Computed values

## CuSbSnS4 (Imma), neutral H interstitial, 28-atom cell
HSE06 results
average DOS within approximately ±0.4 eV of the Fermi level: 0.125 states/eV per atom